Simulation summary

a-InZnO (In:Zn = 1:5), O atom (of a hydroxyl; neighbours Zn at 1.96 Å (which has 4 O), Zn at 2.00 Å (4 O), Zn at 2.21 Å (5 O); H at 0.976 Å; 0.98 Å from the defect) at interstitial H (charge -1; as a hydroxyl; nearest metals Zn at 2.3 Å, Zn at 2.5 Å, Zn at 2.5 Å, Zn at 2.5 Å and In at 2.8 Å); r2SCAN ΔSCF (remark: a learned potential made the glass; it may ionize in a larger cell; metals trap two of the electrons, and in HSE06 such forms are almost never as stable as charge +1; includes a lasting rearrangement of the glass; without the cell's charged background, about 0.2 eV higher per unit of positive charge); O 1s core-level binding energy shift relative to the O average in the defect-free film: 1.40 eV